Simulation summary

isolated Ba⁰–Os⁰ atom pair, lowest state found, E(AB) − E(A) − E(B) by scalar-relativistic ωB97M-V (remark: not checked against measurements; lacks spin-orbit coupling, which matters here) -> pair potential V(r) at r = 1.2 Å 128.1 eV, pair potential V(r) at r = 1.3 Å 79.96 eV, pair potential V(r) at r = 1.4 Å 49.47 eV, pair potential V(r) at r = 1.5 Å 30.00 eV, pair potential V(r) at r = 1.6 Å 17.55 eV, pair potential V(r) at r = 1.8 Å 4.851 eV